Calculated properties

With DFT-r2SCAN, we obtain for the point defect V_O in ordered Hf0.5Zr0.5O2 (Pc) (polar o-phase, (001) planes stacked Hf/Zr/Hf/Zr, q = 0, O site with 2 × d(Hf–O) of 2.12–2.24 Å and 2 × d(Zr–O) of 2.15–2.26 Å) (remark: such values missed their lab check, which had only other elements; the frozen core may make Hf's shifts 10 to 20% too large) an initial-state Hf 4f core-level shift ΔE_B with respect to the perfect crystal for the atom at 2.1 Å from the defect centre of -0.08 eV and an initial-state Hf 4f core-level shift ΔE_B with respect to the perfect crystal for the atom at 2.2 Å from the defect centre of -0.24 eV.
Calculations on the (H_i + Al_Hf) complex in monoclinic HfO2 (q = 0) with DFT-r2SCAN (remark: such values missed their lab check, which had only other elements) yield an initial-state Hf 4f core-level shift ΔE_B with respect to the perfect crystal for the atom at 3.1 Å from the defect centre of -0.05 eV, an initial-state Hf 4f core-level shift ΔE_B with respect to the perfect crystal for the atom at 3.3 Å from the defect centre of 0.24 eV, an initial-state Hf 4f ΔBE referenced to the defect-free host (1 atom, distance to defect center 3.8 Å, algebraic minimum over 2 nonequivalent sites at that distance) of -0.17 eV and an initial-state chemical shift of the hafnium 4f binding energy, referenced to the perfect lattice, for the atom with the higher value of 2 distinct kinds lying 3.8 Å from the centre of the defect of 0.01 eV.